| Formula | Space group | Case | Method | IP [eV] |
|---|---|---|---|---|
| Ba2Y2O5 | C2/m | (010) surface, 8.5 Å film | DFT (PBEsol) | 3.52 |
| SnZr4Se10 | - | isolated sheet | DFT (PBEsol) | 5.72 |
| (001)-oriented RhAsS surface | P213 | slab thickness = 5.8 Å | r2SCAN meta-GGA | 5.16 |
| (010)-oriented GaSc4N5 surface | Immm | slab thickness = 8.9 Å | HSE06 hybrid DFT | 4.33 |